Simulation summary

Within r2SCAN+rVV10, a surface Ta atom (bonded to 5 N, and to I of the adsorbate; 0.6 Å below the adsorbate-free surface's top heavy atom; one of 2 alike) beside intact adsorbed SiH2I2 on distorted, bare (100) slab of cubic TaN (adsorption density 0.65 nm⁻²) (remark: the thin slab distorts; the surface is metastable, as it has a lower form; at best metastable, as a reacted form is lower) is found to have a distance from Ta to its nearest bonded N neighbour of 2.23 Å, a longest Ta–N bond of 2.30 Å and a surface–adsorbate Ta–I bond length of 2.94 Å.